First-principles data

crystal & space group & case & theory & remark & result \\
\hline
A15 SnTa$_3$ & - & +1.2% (001) biaxial strain & DFT (LDA) & - & DOS within ~0.2 eV of E$_F$ 1.139 states/eV per atom \\
Nb2WMoS8 & Pmm2 & +2% biaxial strain in the (010) plane & GFN1-xTB (tight binding) & doubtful: it relaxed to a cell whose proportions differ from the given one's by over 8% & volume 17.0 Å3/atom \\
GeMnO$_4$ & Cmmm, orthorhombic & - & DFT (LDA) & not the ground state & density ρ 5.848 g/cm3; mean nearest-neighbour (NN) spacing 1.864 Å; lattice constant a 6.159 Å; unit-cell parameter b 6.209 Å; c-axis lattice parameter 2.845 Å; average Ge-site bond length (6 nearest neighbors) 1.877 Å \\
IrMgO$_6$Sr$_2$ & Fm$\bar{3}$m, cubic & -1.2% (001) biaxial strain & DFT-PBE & not the ground state & computed electronic band gap 0.00 eV \\
CoMnNi$_5$Pt & Pmmm, orthorhombic & -1% (001) biaxial strain & PET-OMat-S (machine-learned potential) & - & volume 11.6 Å3/atom \\
zinc-blende SiGe & F-43m & -0.8% biaxial strain in the (110) plane & MS2 & - & strain energy per atom 1.943 meV/atom; mean in-plane normal stress in the tension-positive convention -1.664 GPa \\
GaSe & - & sheet & PBE+D3(BJ) & without LO-TO splitting & highest-frequency Γ mode without LO–TO splitting 310 1/cm \\
C$_6$Hf$_2$NbTa$_3$ & Pm, monoclinic & -3% (001) biaxial strain & DFT-PBEsol & - & computed electronic band gap 0.00 eV \\
Ru2FeBi & Fm-3m & - & DFT-PBE & doubtful & volume 16.1 Å3/atom \\
LuMnNi4In2 & R-3m & -0.8% biaxial strain in the (0001) plane & PET-OMat-S (machine-learned potential) & - & strain energy per atom 1.293 meV/atom; mean in-plane normal stress in the tension-positive convention -1.718 GPa \\
AlCu$_2$GaS$_4$ & I$\bar{4}$, tetragonal & +1.5% (001) biaxial strain & DFT-PBE & - & volume 19.4 Å3/atom \\
CrMoN$_3$W & R32, rhombohedral & - & HSE03 & - & highest spin magnetic moment among all atomic sites 2.595 Bohr magnetons \\